| Formula | Symmetry | Case | Method | Remark | Result |
|---|---|---|---|---|---|
| CaAgZn | C2/m | (001) surface, 5.3 Å film | PBEsol | - | average DOS within approximately ±0.2 eV of the Fermi level 0.533 states/eV per atom |
| monoclinic silicon carbide (010) surface | Cm, monoclinic | t_film = 7.2 Å | LDA | - | average DOS within approximately ±0.2 eV of the Fermi level 0.228 states/eV per atom |
| Co2NiSi6 | Immm | (100) surface, 7.6 Å film | PBE | - | average DOS within approximately ±0.2 eV of the Fermi level 0.538 states/eV per atom |
| In2SbBi | P4mm | sheet, 1 layer | rVV10 | - | average DOS within approximately ±0.2 eV of the Fermi level 0.249 states/eV per atom |
| tetragonal FeMnV2 (110) surface | P4/mmm, tetragonal | t_film = 4.0 Å | PBE | doubtful | average DOS within approximately ±0.2 eV of the Fermi level 1.167 states/eV per atom |
| WGeSi | - | (001) film, about 12 Å thick ({101} on the underlying tetragonal axes), with Ti for the outermost Ge | LDA | - | average DOS within approximately ±0.2 eV of the Fermi level 0.727 states/eV per atom |
| Pt2Si3 | P63/mmc | (0001) surface, 6.0 Å film | optB88-vdW | doubtful | average DOS within approximately ±0.2 eV of the Fermi level 0.382 states/eV per atom |
| bismuth | - | slab model of the (11-20) surface, ~14 Å thick, outermost Bi replaced by Sn | PBE | - | average DOS within approximately ±0.2 eV of the Fermi level 0.488 states/eV per atom |
| HfZrSi2 | - | (100) film, about 11 Å thick (on the ordered crystal's own axes), with Nb for the outermost Zr | PBEsol | - | average DOS within approximately ±0.2 eV of the Fermi level 0.484 states/eV per atom |
| dhcp Al | P63/mmc | (10-10) surface, 12.4 Å film | PBE+D3(BJ) | doubtful | average DOS within approximately ±0.2 eV of the Fermi level 0.365 states/eV per atom |
| monoclinic CoFe2Ni (010) surface | Cm, monoclinic | t_film = 5.0 Å | LDA | - | average DOS within approximately ±0.2 eV of the Fermi level 1.198 states/eV per atom; spin polarization near EF -70.93 %; largest on-site spin moment 2.966 Bohr magnetons |
| MnP-type rhodium germanide (100) surface | - | t_film = 8.5 Å | AM05 | - | average DOS within approximately ±0.2 eV of the Fermi level 0.658 states/eV per atom |